According to DFT-PBEsol, ZrGeSi₂O₈ in C2, No. 5 has an average distance from the Zr site to its 4 nearest neighbors of 1.949 Å.
According to DFT-PBEsol, Zr₂GeSiO₈ in C2, No. 5 has an average distance from the Zr site to its 4 nearest neighbors of 1.943 Å.
According to DFT-PBE, ZrSnGe3SiN8 in Pm has an average distance from the Zr site to its 4 nearest neighbors of 2.025 Å.
According to DFT-r2SCAN, ZrSi₇C₈ in Pm, No. 6 has an average distance from the Zr site to its 4 nearest neighbors of 2.106 Å.
According to DFT-PBE, ZrSi₅N₈ in Pm, No. 6 has an average distance from the Zr site to its 4 nearest neighbors of 1.998 Å.